First-principles data

transition-state theory on rev-vdW-DF2//r2SCAN+rVV10 (no better than guessing on published processes) predicts that the initial uptake of (ethylcyclopentadienyl)(pyrrolyl)ruthenium after the inhibitor aniline (100 Pa; a layer with a one-molecule gap in each cell wherever it stays) on clean ruthenium (0001) versus OH-terminated amorphous SiO₂ (4.1 OH/nm²) (partial pressure of the precursor: 10 Pa) (remark: this method missed its lab check on sticking probabilities; first steps on ideal surfaces, not a film's selectivity; one patch of a glass that a learned potential made; the slab has a lower form; this approach missed its lab check on selectivity; uptake on Ru(0001) may be too high; uptake on SiO2 is rough) has a log10[uptake rate on Ru(0001) / uptake rate on SiO₂] at 250 °C of 5.6 and a log10[uptake rate on Ru(0001) / uptake rate on SiO₂] at 350 °C of 4.8.